DFT results

DFT (r2SCAN) predicts that a Ge vacancy near the SiO2/Si0.75Ge0.25(110) interface (Si0.75Ge0.25 strained to Si) (at a depth of 4.8 Å in the Si0.75Ge0.25 from interface 1, with 1 Ge + 3 Si as nearest neighbors) (remark: one site in one model; shallow levels aren't counted; a nearby site is lower; a lower state of another sort isn't counted; the carrier is trapped on other atoms nearby) has an equilibrium trap charge state with the Fermi level at Ev of Si0.75Ge0.25 of 0.00 e and a q (EF at Si0.75Ge0.25 CBM) of -2 e.